CoCp(CO)2 adsorbed on a free monolayer of WSe2, adsorbed without dissociation, 0.66/nm² by r²SCAN+rVV10 => shortest nonbonded distance from adsorbate Co to surface Se 4.02 Å